Calculated properties

formula; symmetry; system; theory; remark; result
isolated Sn atom on a single MoTe2 layer; -; unreacted with the surface; HSE06+D3(BJ)//r2SCAN+rVV10; the same calculation in r2SCAN+rVV10 missed its lab check; binding energy against the free atom (positive if bound) 1.44 eV
a-SiO2 terminated by OH at an areal density of 4.1 nm⁻²; -; "band of the bend of OH bonded to Si (the 2nd highest in wavenumber of 3 such; one mode per cell) at the reacting site after the step O-H* + O-MoOCl3* → (O)2MoOCl2* + HCl (earlier: MoOCl4 binds at O-H and loses Cl as HCl), 1.5 nm² supercell"; GGA-PBEsol; "not checked against measurements; one small patch, and a learned potential made the glass; another conformer than in r2SCAN+rVV10; the product may have lower forms; rough, from few k-points"; infrared intensity (per cell, summed over both in-plane directions) 190 km/mol
carbon-doped cubic BN (space group F-43m), 1.56% B-site substitution, 1.3×10²¹ cm⁻³; -; neutral impurities periodically arranged on sites of 3m symmetry, undoped crystal's r2SCAN cell dimensions, no spin-orbit interaction; HSE06 on r2SCAN geometries; not checked against measurements; "shift on doping of the lowest level into which the valence band edge splits (minority spin) -0.412 eV; spectral weight of the lowest level into which the valence band edge splits (minority spin) 14 %; shift on doping of the second-lowest level into which the valence band edge splits (minority spin) -0.028 eV; spectral weight of the second-lowest level into which the valence band edge splits (minority spin) 66 %; shift on doping of the third-lowest level into which the valence band edge splits (minority spin) 0.461 eV; spectral weight of the third-lowest level into which the valence band edge splits (minority spin) 18 %"
gaseous CHFCl2; -; name: dichlorofluoromethane; ωB97M-V//ωB97X-D3(BJ); -; "Cl 3p share of the extra electron's orbital in the fragmented anion 79 %; C 2p share of the extra electron's orbital in the fragmented anion 16 %; root-mean-square radius of the extra electron's orbital in the fragmented anion 2.0 Å"
P-for-Si substitution at the (103)[010] symmetric tilt grain boundary in WSi2 with the C11b structure; -; one segregated atom for every 1.00 nm² of boundary; r²SCAN; not checked against measurements; segregation energy from a substitutional site in bulk WSi2 (negative if bound) (most stable site) -0.13 eV
gas-phase reaction of ZrF4 with CH3CH(CH3)OH to form Zr(CH3CH(CH3)O)F3 by proton transfer and HF elimination; -; -; r2SCAN-D4//ωB97X-D3(BJ); "the same calculation in ωB97M-V missed its lab check on activation energies; the saddle lies below the separated products"; activation enthalpy at 298 K (from separated reactants, singlet path) -15.6 kJ/mol
Ti5Si3; P63/mcm; In on Si's site; r²SCAN; not checked against measurements; solution energy (against bulk In and bulk Si) 2.24 eV
amorphous phase of In-Ga-Zn-O with 4:1:1 cation stoichiometry; -; "O atom (bonded to 4 In; 2.99 Å from the defect) at an O vacancy with one H 3.5 Å away (charge -1; as H on metal; the missing O was bonded to 2 In and 1 Ga; the metals nearest to the vacant site are In at 1.7 Å, In at 1.8 Å, In at 2.1 Å, In at 3.0 Å and In at 3.6 Å)"; r²SCAN; "not checked against measurements; a learned potential made the glass; it may ionize in a larger cell; metals trap two of the electrons, and in HSE06 such forms are almost never as stable as charge +1; without the cell's charged background, about 0.2 eV higher per unit of positive charge; with the core hole its sign may differ"; "initial-state O 1s binding-energy shift (relative to its element's mean in the defect-free film) 0.12 eV; initial-state O 1s binding-energy shift (relative to the same atom without the defect) -0.07 eV"
interstitial-type Ga defect near the boundary of non-crystalline Al2O3 on non-crystalline InGaZn4O7; -; 4.7 Å into the amorphous Al2O3 from interface 1, bonded to 5 O at charge +3, bonded to 1 Al + 2 O at charge +1, Fermi level at the VBM of amorphous InGaZn4O7, against α-Ga; r²SCAN; "one site in one model; not converged with the cell's size; not checked against measurements"; "formation energy (charge +3) -4.71 eV; formation energy (charge +2) -2.18 eV"
o-HfO2; Pca21; complex formed by C incorporated on the O sublattice and a H interstitial defect, charge +3, at a 3-fold site of O, C1 symmetry, local vibrational mode: the highest of 5, mainly a stretch of C-H; PBEsol at r2SCAN's lattice; -; harmonic wavenumber 2875 cm-1
initially bare Ir(100), after adsorbing 6.8 O per nm²; -; removal of one surface atom as IrO2(g), 1.18 nm² cell; RPBE//r2SCAN+rVV10; "not checked against measurements; an upper bound"; removal energy (at the easiest site found, with any ligands taken from the surface) 4.57 eV
uncovered rutile TiO2(110); -; reaction AlMe3 → AlMe2* + Me* (dissociative adsorption), surface cell area 1.15 nm²; r2SCAN+rVV10; "other bonds change too; sensitive to the slab's thickness"; zero-point correction to the reaction energy (from the separated reactants to the product) 0.02 eV